{"formula": "a-Si3N4 slab terminated by NH2 (4.3 nm⁻²) and NH (4.3 nm⁻²)", "case": "reaction [C5H9O2]* + MoCl5 → Cl* + [C5H9O2]MoCl4 at a full inhibitor layer of pivalic acid (bound by tBuCOOH + NH2* → C5H9O2* + NH3; 3.4 per nm²), less one molecule per cell,, 1.16 nm² surface unit cell", "xc": "rev-vdW-DF2//r2SCAN+rVV10", "remark": "not checked against measurements; its edge-sharing tetrahedra may be unusually reactive; one patch of a glass that a learned potential made; the slab has a lower form", "apparent barrier (transition state vs. separated reactants) [eV]": 1.83, "energy barrier with respect to the adsorbed state [eV]": 2.80, "ΔE, separated reactants → adsorbed products [eV]": -0.43, "reaction energy between isolated reactants and isolated products [eV]": -0.09}
{"formula": "amorphous HfO2 with 6.7 OH/nm²", "case": "reaction HfCl4 → HfCl3* + Cl* at a full inhibitor layer of hexanethiol (bound by HexSH + OH* → C6H13S* + H2O; 4.2 per nm²), less one molecule per cell,, 1.19 nm² surface unit cell", "xc": "HSE06-D3(BJ)//r2SCAN+rVV10", "remark": "not checked against measurements; an unconfirmed saddle; one patch of a glass that a learned potential made", "apparent barrier (transition state vs. separated reactants) [eV]": -1.18, "energy barrier with respect to the adsorbed state [eV]": 1.01, "ΔE_TS = E_TS(with inhibitor) − E_TS(without inhibitor), best site on each surface [eV]": 1.19}